Simulation summary

Formula; Space group; Case; measured; Theory; Remark; Result
cubic NaLaOsH6; F-43m; -; -; hybrid DFT (HSE06); -; V/N 10.9 Å^3/atom
orthorhombic ZrMo3CN3; Amm2; -; -; DFT (r2SCAN); -; V/N 10.7 Å^3/atom
orthorhombic Ti4SiCN2; Pmm2; cell parameters taken from Mo4SiCN2; -; DFT-PBEsol; -; D(E) averaged from about 0.2 eV below to about 0.2 eV above E_F 0.549 states/eV per atom
MgS2; Pa-3; -2% biaxial strain in the (001) plane; -; r²SCAN0; -; calculated smallest valence-to-conduction band gap at the same k-point 4.622 eV
trigonal ordered In0.5Ga0.5Bi; P3m1; -; -; PET-MAD-S 1.6 (machine-learned potential); -; formation energy -0.05 eV atom⁻¹
hexagonal V2CGe; P6_3/mmc; shear strain of +1.12% between the [1-100] and [11-20] directions; unstrained V2CGe (MAX phase, P63/mmc): band gap = 0 eV (a metal, no gap); hybrid DFT (HSE06); -; calculated energy band gap 0.00 eV
rhombohedral Ti3W3Au2; R32; -; -; DFT (r2SCAN); doubtful; room-temperature resistivity 166.7 μΩ-cm
tetragonal BaAuIn2Ge; I4mm; -; -; DFT (LDA); -; formation energy -0.57 eV atom⁻¹
SbSO; I4/mmm; -; -; DFT-PBEsol; without LO-TO splitting; ω_max(Γ) 509 cm⁻¹
monoclinic TaReMoP3; Cm; -; -; MS-PBEl; -; D(E) averaged from about 0.2 eV below to about 0.2 eV above E_F 0.407 states/eV per atom
trigonal V2Re; P-3m1; -; -; TM; -; "D(E) averaged from about 0.2 eV below to about 0.2 eV above E_F 0.636 states/eV per atom; mean Fermi velocity ⟨v_F⟩ 4.804 10⁵ m/s"
GdZn2Al2; I4/mmm; -; -; DFT-PBEsol; -; "density 6.289 g/cm³; average nearest-neighbor distance 2.591 Å; unit-cell edge length a 4.079 Å; unit cell dimension c 10.85 Å; average Gd-site bond length (16 nearest neighbors) 3.256 Å"
monoclinic AgBi3O6; P2/m; cell parameters taken from CuBi3O6; -; hybrid DFT (HSE06); -; "average nearest-neighbor distance 2.107 Å; average Ag-site bond length (4 nearest neighbors) 1.966 Å"
trigonal HfZr3Ti2N6; P-3m1; -; -; DFT (LDA); -; D(E) averaged from about 0.4 eV below to about 0.4 eV above E_F 0.369 states/eV per atom
Ca3FeCu2O6; C2/m; -; -; PET-OMat-S (machine-learned potential); -; "isotropic aggregate V_S 3.657 km s⁻¹; Debye temperature derived from elastic moduli 526.5 K"
tetragonal NaGaO2 (sodium gallate); I-42d; (100) plane strained biaxially by -2%; -; DFT-PBEsol; -; low-frequency dielectric constant 7.4